DFT results

Crystal, Symmetry, Case, Method, Remark, Result
TaC (tantalum carbide), "Fm-3m, #225", "nickel impurity atoms dissolved, rich limits from the elemental reference phases or the onset of spontaneous vacancy formation, neglecting secondary compound phases", PBEsol on r2SCAN geometries, the same calculation in r2SCAN missed its lab check; this route is in doubt, "equilibrium activation energy Q for diffusion via Ta vacancies in the Ta-rich limit, measured from its lowest-energy site 8.35 eV; activation energy for Ta-vacancy-mediated diffusion at equilibrium under C-rich conditions, referenced to the most stable site 7.06 eV"
Ta2N, P-31m, "dissolved Sn, rich limits set by the pure elements or spontaneous vacancies, ignoring other compounds", r²SCAN, this method missed its lab check; this route is in doubt, "equilibrium activation energy Q for diffusion via Ta vacancies in the Ta-rich limit, measured from its lowest-energy site 5.92 eV; activation energy for Ta-vacancy-mediated diffusion at equilibrium under N-rich conditions, referenced to the most stable site 4.38 eV"
Ta2C (tantalum hemicarbide), "P-3m1, #164", "nickel impurity atoms dissolved, rich limits from the elemental reference phases or the onset of spontaneous vacancy formation, neglecting secondary compound phases", optB86b-vdW on r2SCAN geometries, the same calculation in r2SCAN missed its lab check, "equilibrium activation energy Q for diffusion via Ta vacancies in the Ta-rich limit, measured from its lowest-energy site 7.86 eV; activation energy for Ta-vacancy-mediated diffusion at equilibrium under C-rich conditions, referenced to the most stable site 6.87 eV"